Calculated properties

HSE06 (partly with r2SCAN force constants) + T-matrix and Boltzmann transport run on GaAs, P in an interstitial position (P_i), charge -1, no free-carrier scattering, 1e20 defects/cm³ (remark: the same calculation in r2SCAN missed its lab check on dopants that give free carriers; the defect's scattering is probably a little low; from a small supercell, whose images affect the defect strongly) finished: mean phonon-defect scattering rate (0.5 THz) = 0.15 ns⁻¹, mean phonon-defect scattering rate (1 THz) = 3.9 ns⁻¹, mean phonon-defect scattering rate (1.5 THz) = 63 ns⁻¹, mean phonon-defect scattering rate (2 THz) = 98 ns⁻¹, mean phonon-defect scattering rate (3 THz) = 63 ns⁻¹, mean phonon-defect scattering rate (4 THz) = 41 ns⁻¹
PBEsol (partly with r2SCAN force constants) + T-matrix and Boltzmann transport run on β-Ga2O3, C incorporated on the O sublattice (C_O), threefold (two tetrahedral Ga neighbors) O site, charge -1, 1 unpaired electron, no free-carrier scattering, 1e20 defects/cm³ (remark: the same calculation in r2SCAN missed its lab check on dopants that give free carriers; the defect's scattering is probably a little low; leaves out scattering by the defect's spin or reorientation; the longest shear waves are probably too slow) finished: mean phonon-defect scattering rate (1 THz) = 0.11 ns⁻¹
PBEsol (partly with r2SCAN force constants) + T-matrix and Boltzmann transport run on GaN, Ta in an interstitial position (Ta_i), charge +3, no free-carrier scattering, 1e20 defects/cm³ (remark: the same calculation in r2SCAN missed its lab check on dopants that give free carriers; the defect's scattering is probably a little low; rough, as a distortion around the defect is nearly unstable) finished: mean phonon-defect scattering rate (1 THz) = 320 ns⁻¹, mean phonon-defect scattering rate (1.5 THz) = 12 ns⁻¹, mean phonon-defect scattering rate (2 THz) = 15 ns⁻¹, mean phonon-defect scattering rate (3 THz) = 180 ns⁻¹, mean phonon-defect scattering rate (4 THz) = 160 ns⁻¹, mean phonon-defect scattering rate (6 THz) = 150 ns⁻¹
r2SCAN + T-matrix and Boltzmann transport run on 4H-SiC, Al in an interstitial position (Al_i), 4H polytype, charge +1, no free-carrier scattering, 1e20 defects/cm³ (remark: this method missed its lab check on dopants that give free carriers; the defect's scattering is probably a little low) finished: mean phonon-defect scattering rate (2 THz) = 0.29 ns⁻¹, mean phonon-defect scattering rate (3 THz) = 1.7 ns⁻¹, mean phonon-defect scattering rate (4 THz) = 7.5 ns⁻¹, mean phonon-defect scattering rate (6 THz) = 130 ns⁻¹, mean phonon-defect scattering rate (8 THz) = 150 ns⁻¹, mean phonon-defect scattering rate (12 THz) = 180 ns⁻¹
HSE06 (partly with r2SCAN force constants) + T-matrix and Boltzmann transport run on wurtzite ZnO (space group P63mc), Pt on Zn's site, charge -1, 1 unpaired electron, Pt relaxed off the site, no free-carrier scattering, 1e20 defects/cm³ (remark: the same calculation in r2SCAN missed its lab check on dopants that give free carriers; the defect's scattering is probably a little low; leaves out scattering by the defect's spin or reorientation) finished: mean phonon-defect scattering rate (1.5 THz) = 62 ns⁻¹, mean phonon-defect scattering rate (2 THz) = 110 ns⁻¹, mean phonon-defect scattering rate (3 THz) = 81 ns⁻¹, mean phonon-defect scattering rate (4 THz) = 77 ns⁻¹
PBEsol (partly with r2SCAN force constants) + T-matrix and Boltzmann transport run on C (space group Fd-3m, cubic), substitutional Se dopant (Se_C), charge +1, 1 unpaired electron, no free-carrier scattering, 1e20 defects/cm³ (remark: the same calculation in r2SCAN missed its lab check on dopants that give free carriers; leaves out scattering by the defect's spin or reorientation; from a small supercell, whose images affect the defect strongly) finished: mean phonon-defect scattering rate (4 THz) = 99 ns⁻¹, mean phonon-defect scattering rate (6 THz) = 100 ns⁻¹, mean phonon-defect scattering rate (8 THz) = 480 ns⁻¹, mean phonon-defect scattering rate (12 THz) = 180 ns⁻¹, mean phonon-defect scattering rate (16 THz) = 160 ns⁻¹, mean phonon-defect scattering rate (24 THz) = 140 ns⁻¹
r2SCAN + T-matrix and Boltzmann transport run on ZnInGaO4 (space group R3m), Zr on Zn's site, ordered model, charge +2, no free-carrier scattering, 1e20 defects/cm³ (remark: this method missed its lab check on dopants that give free carriers; the defect's scattering is probably a little low; the real, disordered material conducts heat much less well) finished: mean phonon-defect scattering rate (0.5 THz) = 0.014 ns⁻¹, mean phonon-defect scattering rate (1.5 THz) = 1.7 ns⁻¹
r2SCAN + T-matrix and Boltzmann transport run on GaP, B in an interstitial position (B_i), charge +1, no free-carrier scattering, 1e20 defects/cm³ (remark: this method missed its lab check on dopants that give free carriers; the defect's scattering is probably a little low) finished: mean phonon-defect scattering rate (0.5 THz) = 0.097 ns⁻¹, mean phonon-defect scattering rate (1 THz) = 2.6 ns⁻¹, mean phonon-defect scattering rate (1.5 THz) = 90 ns⁻¹, mean phonon-defect scattering rate (2 THz) = 80 ns⁻¹, mean phonon-defect scattering rate (3 THz) = 68 ns⁻¹
r2SCAN + T-matrix and Boltzmann transport run on GaSb, N incorporated on the Sb sublattice (N_Sb), neutral, 1e20 defects/cm³ (remark: this method missed its lab check) finished: mean phonon-defect scattering rate (0.5 THz) = 0.048 ns⁻¹, mean phonon-defect scattering rate (1 THz) = 1.1 ns⁻¹, mean phonon-defect scattering rate (1.5 THz) = 19 ns⁻¹, mean phonon-defect scattering rate (2 THz) = 100 ns⁻¹, mean phonon-defect scattering rate (3 THz) = 59 ns⁻¹